Q: What does r2SCAN give for Rh4AuGa3 (P4/mmm, No. 123)?
A: The states at Fermi level with spin-orbit coupling is 0.44 per eV per atom.

Q: What does r2SCAN give for Ho2Cu2O5 (Pna21) (remark: 4f levels left out)?
A: The energy above hull is 31 meV/atom, the density is 7.69 g/cm³ and the net moment without 4f moments is 0.00 μB per formula unit.

Task: estimate the r2SCAN+rVV10 result for La2AuSb (Cmcm).
Answer: states at the Fermi level per eV per atom of its element (La 5d) 0.85, states at the Fermi level per eV per atom of its element (La 4f) 0.078, states at the Fermi level per eV per atom of its element (Au 5d) 0.047, states at the Fermi level per eV per atom of its element (Sb 5s) 0.007 and states at the Fermi level per eV per atom of its element (Sb 5p) 0.10

Task: estimate the r2SCAN result for La2TiIr4Ga3 (P-4m2, No. 115) (remark: metallic, and in good metals electrons carry most of the heat).
Answer: bulk over shear modulus 3.68, longitudinal sound speed 4.12 km/s, transverse sound speed 1.84 km/s, mean sound speed 2.08 km/s, Debye temperature 231 K and minimum lattice thermal conductivity 0.61 W/(m K)

Task: estimate the r2SCAN result for C5H8NO4Tl (P2_1, No. 4).
Answer: r2SCAN gap without the coupling 3.98 eV

Q: What does r2SCAN+U shifted to the HSE06 gap give for CoTiTeO6 (P-31c, No. 163)?
A: The onset of direct absorption at 1 per μm is 3.71 eV, the calculated onset above band gap is 0.24 eV, the onset of direct absorption at 10 per μm is 3.80 eV, the direct absorption at 589 nm is 0.00 per μm and the efficiency of an ideal solar cell 0.5 μm thick by direct absorption is 0.6 %.

Task: estimate the r2SCAN result for YTiMnGe2 (I-4m2).
Answer: formation energy -0.69 eV per atom

Task: estimate the r2SCAN+rVV10 result for Cs2CaNb6Cl18 (R-3).
Answer: net magnetic moment 0.00 μB per atom